When NaGaGeO4 (space group I-4) is calculated with HSE06 hybrid DFT, the formation energy is -1.9 eV/atom.
We ran DFT (PBEsol) on PbMg5Se6 (space group C2/m) and found that its volume is 22 Å³/atom.